Calculated properties

[SevenNet-l3i5 (machine-learned potential)] VPbO2Se [P4/mmm, tetragonal]: softest optical mode frequency at q = 0 (negative if unstable) = -446.1 cm^-1
[MACE-MPA-0+D3(BJ) (machine-learned potential)] CuGaCl4 [C2/m]: softest optical mode frequency at q = 0 (negative if unstable) = 42.12 cm^-1
[rev-vdW-DF2] MoNbS4 (molybdenum niobium sulfide) [P-6m2, hexagonal], +2.4% (0001) biaxial strain: softest optical mode frequency at q = 0 (negative if unstable) = 13.93 cm^-1
[PET-OMat-S (machine-learned potential)] Re-Ni-Zn compound ReNi2Zn [Pmmm, orthorhombic]: softest optical mode frequency at q = 0 (negative if unstable) = 93.49 cm^-1
[PET-OMat-S (machine-learned potential)] HfV3Si4 (hafnium vanadium silicide) [Pm, monoclinic]: softest optical mode frequency at q = 0 (negative if unstable) = 143.2 cm^-1
[PET-OMat-S (machine-learned potential)] PdS [P42/mmc], on the lattice of PtS: softest optical mode frequency at q = 0 (negative if unstable) = 113.9 cm^-1
[GFN1-xTB (tight binding)] ordered Si0.625Ge0.375 [P-43m, cubic], pressure: 0.5 GPa: softest optical mode frequency at q = 0 (negative if unstable) = 77.43 cm^-1
[SevenNet-l3i5 (machine-learned potential)] CTiO4 [Pmn21]: softest optical mode frequency at q = 0 (negative if unstable) = -747.8 cm^-1
[DFT-PBEsol] ordered In0.5Ga0.5N [P3m1, trigonal], under uniaxial strain of +2.4% in the [0001] direction, other dimensions fixed: softest optical mode frequency at q = 0 (negative if unstable) = 106.5 cm^-1
[PET-MAD-S 1.6 (machine-learned potential)] ordered AlP0.4As0.6 [R3m, rhombohedral]: softest optical mode frequency at q = 0 (negative if unstable) = 55.21 cm^-1
[MACE-MPA-0 (machine-learned potential)] WRuSi [F-43m]: softest optical mode frequency at q = 0 (negative if unstable) = 204.7 cm^-1
[PET-OMat-S (machine-learned potential)] CuCd [Pm-3m], +1% biaxial strain in the (001) plane: softest optical mode frequency at q = 0 (negative if unstable) = 150.1 cm^-1
[DFT-PBEsol] CuInSe2 [P-4m2], +2% biaxial strain in the (001) plane: softest optical mode frequency at q = 0 (negative if unstable) = 50.98 cm^-1
[PET-MAD-S 1.6 (machine-learned potential)] Ba2InVO6 [P4/mmm]: softest optical mode frequency at q = 0 (negative if unstable) = -455.2 cm^-1
[bond-order (force field)] CdZnTe2 [P3m1], -0.75% biaxial strain in the (0001) plane: softest optical mode frequency at q = 0 (negative if unstable) = 61.91 cm^-1
[SevenNet-l3i5 (machine-learned potential)] ordered InP0.75As0.25 [Amm2, orthorhombic]: softest optical mode frequency at q = 0 (negative if unstable) = 56.20 cm^-1